Task: estimate the TASK result for a freestanding sheet of LaFI2 (bilayer, 180° twist, I on top of La).
Answer: electron affinity (EA) 3.16 eV

Q: What does vdW-DF3-opt2 give for a freestanding sheet of SiP (silicon phosphide) (bilayer, 180° twist, P on top of Si)?
A: The electron affinity (EA) is 4.72 eV.